compound, symmetry, case, method, remark, result
orthorhombic CdPb3S4, Imma, -, MACE-MPA-0 (machine-learned potential), -, formation energy per atom -0.5 eV per atom
tetragonal Al8Ru2Ni3Rh3, P4/mmm, "P4/mmm site ordering, fraction of unlike pairs = 50%", r2SCAN, -, V/N 13 Å³ per atom
orthorhombic Ca2CdPBi, Cmc2_1, -, AM05, doubtful: it includes the strain energy of another functional's geometry, formation energy per atom -0.8 eV per atom
rhombohedral La3SeO3, R-3, -, HSE06, -, calculated energy band gap 0.7 eV